Computed values

According to r²SCAN, the (010) surface of Ta3CN2 (Amm2) (9.2 Å thick film) (remark: doubtful: it includes the strain energy of another functional's geometry) has a surface energy of 3.29 J/m2.